{"formula": "calcium sulphate", "sg": "P6₂22", "xc": "PW91", "calculated smallest direct gap [eV]": 5.912}